DFT results

compound, space group, case, functional, result
tetragonal AgTeSe2, I4/mmm, -, PET-OMAD-S (machine-learned potential), polycrystalline shear modulus in the Voigt-Reuss-Hill approximation 19.82 GPa; E_VRH 53.95 GPa; highest Γ-point phonon frequency of the simulation cell 155.9 cm-1; Poisson's ratio (Hill) 0.361; longitudinal acoustic velocity (polycrystalline average) 3.558 km/s; polycrystalline transverse sound velocity 1.661 km/s
(11-20)-oriented rhombohedral PbSnGe2 surface, R3m, 4.5 Å thick layer, PBE+D3(BJ), ionization potential 4.39 eV